Computed values

At the r²SCAN on HSE06 geometries level, an Au substitutional on Al in aluminum nitride (charge 0, spin 1, about C1 symmetry, nucleus: N with 3 Al at 1.83 to 1.88 Å and 1 Au at 2.12 Å, 2.12 Å from the atom with the most spin) (remark: in a test radical the isotropic part was over 25% off the all-electron value) shows an isotropic part of the nitrogen-14 hyperfine tensor of 6.75 MHz and a nitrogen-14 anisotropic hyperfine parameter (A∥ − a)/2 of 4.37 MHz.

According to rev-vdW-DF2, SiHCl3 adsorbed on Ni/Si-terminated NiSi(111) precovered with 8.6 CO per nm² (1.16 nm² cell) (remark: the surface itself rearranges) has a net Bader charge of the adsorbate of 0.02 e, a ΔWF on adsorption of -0.25 eV and a highest-frequency harmonic mode of the adsorbate of 2240 1/cm.

According to DD-PBE0 on HSE06 geometries, the complex formed by an Al substitutional on Si and a Sc substitutional on Si in 4H-silicon carbide (4H polytype, charge -1, spin 1/2, on the hexagonal site of Si and the quasi-cubic site of Si, about Cs symmetry, nucleus: C with 4 Si at 1.87 to 1.91 Å, 2.81 Å from the atom with the most spin, mean of 2 alike) has an isotropic ¹³C hyperfine coupling constant of 15.4 MHz, an anisotropic ¹³C HFC A_aniso (A∥ = A_iso + 2A_aniso) of 6.46 MHz and a N↑ − N↓ in the atom's Voronoi cell of 0.058 electrons.

At the HSE06 level, V_O with added N near the a-SiO2/a-InGaZnO4 interface (at a depth of 6.3 Å in amorphous InGaZnO4 from interface 2) (remark: one site in one model; the glass itself may hold the carrier; includes a wider rearrangement of the stack; an unsure charge correction; this method missed its lab check) shows an ε(+3/+2) − E_VBM, a-InGaZnO4 of 2.28 eV.

According to LAK on r²SCAN geometries, an H atom (of a hydroxyl; nearest O at 0.971 and 2.35 Å; its O has In at 2.17 Å (which has 6 O), In at 2.21 Å (5 O), In at 2.38 Å (6 O)) at interstitial H (charge +1; as a hydroxyl; nearest metals In at 2.7 Å, In at 2.7 Å, In at 2.7 Å, In at 3.2 Å and In at 3.8 Å) in amorphous In2O3 (remark: such values missed their lab check, which had only other elements; a learned potential made the glass; the structure isn't a minimum in HSE06) has a ²H quadrupolar coupling constant (C_Q) of 0.287 MHz and a η (EFG) of 0.03.

At the LAK with a full core hole on r²SCAN geometries level, an O atom (neighbours In at 2.10 Å (which has 5 O), In at 2.11 Å (6 O), In at 2.14 Å (5 O), In at 2.34 Å (6 O); 2.11 Å from the defect) at an O vacancy (charge +2; the missing O was bonded to 4 In; nearest metals In at 2.1 Å, In at 2.4 Å, In at 2.6 Å, In at 3.1 Å and In at 3.1 Å) in amorphous In-Zn oxide (In:Zn = 5:1) (remark: such values missed their lab check; a learned potential made the glass) shows an O K-edge XAS onset shift vs. the same atom in the defect-free structure of 0.35 eV and an E_centroid(with defect) − E_centroid(without defect) for the same atom's O K-edge absorption of -0.01 eV.

According to rev-vdW-DF2, adsorbed CH3N(CH3)CHC(CH3)O splitting into adsorbed N(CH3)2 and CH3C(CH)O on the η2-CuAl(001) slab (Al/Cu-terminated, axes b < c < a) (remark: this method missed its lab check) has an intrinsic activation energy of the surface step, from the adsorbed reactant of 0.68 eV.

At the ωB97M-V//ωB97X-D3(BJ) level, the product-side complex on the gas-phase ligand-exchange pathway from SnCl2 + AlH(CH3)2 to SnHCl + Al(CH3)2Cl (calculated as a singlet) (remark: not checked against measurements) shows a H − H(separated reactants) at 298 K of -151.7 kJ/mol.